DFT results

When 4H-SiC(0001), with one H on each top Si atom, after adsorbing 6.1 HCl per nm² (cell area 0.98 nm²) is calculated with r²SCAN+rVV10 (remark: a rebuilt layer, which a real surface needn't reach; from a provisional projection; on the hexagonally stacked one of this polytype's two terraces), the mean ICOHP for H-C pairs where the added H binds to 1 C is -8.52 eV and the avg. H-C bond order from ICOBI, added H on 1 C is 0.90.